vdW-DF3-opt1 run on ordered Si0.5Ge0.5 (Iba2) (remark: doubtful: it includes the strain energy of another functional's geometry) finished: mixing energy relative to Si and Ge in the Ia-3 structure = 14.51 meV atom⁻¹